Calculated properties

Within DFT-PBEsol, a neutral Sc vacancy in Sc3PtZn3Si2 (P31m) (27-atom cell, from the pure elements) is found to have a formation energy of 3.9 eV.
Within HSEsol, V substituting for Ta in M'-LuTaO4 (P2/c) (1 in 4) is found to have a calculated width of the largest electronic gap close to EF of 3.832 eV and a calculated occupied-unoccupied gap of 3.832 eV.
FeCo8Ni3 (P-31m) was studied in DFT-r2SCAN, where its density of electronic states g(E) within roughly 0.4 eV on either side of the Fermi level equals 0.779 states/eV per atom, its degree of spin polarisation around EF equals -65.72 % and its highest spin moment of any atom equals 2.845 Bohr magnetons.
Within r²SCAN+SOC, the (10-10) surface of AgBi2Pt (P-3m1) (11.5 Å thin film) is found to have a density of electronic states g(E) within roughly 0.2 eV on either side of the Fermi level of 0.417 states/eV per atom.
IrNi2Sc4 (R-3m) was studied in DFT-PBEsol, where its lowest optical-branch frequency at the BZ center (negative for an imaginary mode) equals 124.3 1/cm.
Within DFT (LDA), the (0001) surface of Au2Co3Ta2 (R-3m) (13.3 Å thin film) (remark: doubtful) is found to have a work function of 5.4 eV.
The (0001) surface of Fe3Pt (R-3m) (5.2 Å film) was studied in DFT-PBEsol, where its average nearest-neighbor distance ⟨dNN⟩ equals 2.353 angstrom, its slab thickness between the outermost nuclei equals 3.974 angstrom and its separation of the closest pair of atoms equals 2.317 angstrom.
Within revTPSS, a 2D sheet of AsSSi (P-1) (thickness 1 layer) is found to have a CBM effective mass of 0.33 m_e.